Computed values

formula	symmetry	system	method	result
magnesium dititanate	No. 63	on the lattice of MgHf2O5	r²SCAN	mean distance to the nearest neighbour 1.966 Å; mean distance from the Ti site to its 6 nearest neighbours 2.063 Å
LiGaGe	F-43m	on the lattice of LiAlGe	r²SCAN	mean distance to the nearest neighbour 2.585 Å; mean distance from the Ga site to its 4 nearest neighbours 2.585 Å
InAl3P3Sb	Pmm2	on the lattice of GaAl3P3Sb	r²SCAN	mean distance to the nearest neighbour 2.402 Å; mean distance from the In site to its 4 nearest neighbours 2.502 Å
MgTiGa2 intermetallic	No. 123	on the lattice of MgZrGa2	r²SCAN	mean distance to the nearest neighbour 2.908 Å; mean distance from the Ti site to its 12 nearest neighbours 2.934 Å
ZrVAl2	P4/mmm	on the lattice of TiVAl2	r²SCAN	mean distance to the nearest neighbour 2.679 Å; mean distance from the Zr site to its 12 nearest neighbours 2.859 Å
LaAgNiZn intermetallic	No. 160	on the lattice of LaRhNiZn	r²SCAN	mean distance to the nearest neighbour 2.650 Å; mean distance from the Ag site to its 10 nearest neighbours 2.833 Å
Hf4Ga2CN	No. 164	on the lattice of Ti4Ga2CN	r²SCAN	mean distance to the nearest neighbour 2.291 Å; mean distance from the Hf site to its 3 nearest neighbours 2.154 Å
calcium peroxide	No. 33	-3% biaxial strain in the (001) plane, other dimensions held	r²SCAN	mean distance to the nearest neighbour 1.764 Å; shortest distance from Ca to its first shell of neighbours 2.324 Å; longest distance from Ca to its first shell of neighbours 2.403 Å
ordered HgS0.4Se0.6	No. 160	on the lattice of Cd5S2Se3	r²SCAN	mean distance to the nearest neighbour 2.597 Å; mean distance from the Hg site to its 4 nearest neighbours 2.613 Å
chalcopyrite cadmium germanium phosphide	-	+1% biaxial strain in the (001) plane, other dimensions held	HSE	mean distance to the nearest neighbour 2.410 Å; shortest distance from Cd to its first shell of neighbours 2.588 Å; longest distance from Cd to its first shell of neighbours 2.588 Å
TaPt2 intermetallic	No. 71	+3.6% shear strain between [100] and [010]	r²SCAN	mean distance to the nearest neighbour 2.755 Å; shortest distance from Pt to its first shell of neighbours 2.755 Å; longest distance from Pt to its first shell of neighbours 2.873 Å
ordered Hg0.25Mg0.75S0.5Te0.5	No. 8	on the lattice of HgMn3S2Te2	GGA-PBEsol	mean distance to the nearest neighbour 2.503 Å; mean distance from the Mg site to its first shell of neighbours 2.493 Å